## tetragonal Al3 Co3 Nb2 in P4mm, No. 99, +2.25% uniaxial strain along [110]
v2-sregTM results
density of states within about 0.2 eV of the Fermi level: 0.705 states/eV per atom

## VAgZn6 in P4/mmm
BEEF-vdW results
density of states within about 0.2 eV of the Fermi level: 0.484 states/eV per atom